When Be₂TeSe (#115) is calculated with HSEsol (remark: doubtful: it includes the strain energy of another functional's geometry), the energy of mixing from BeTe and BeSe in the F-43m structure is 40.15 meV/atom.

When Be₄Te₃Se (#215) is calculated with rSCAN, the energy of mixing from BeTe and BeSe in the F-43m structure is 30.10 meV/atom.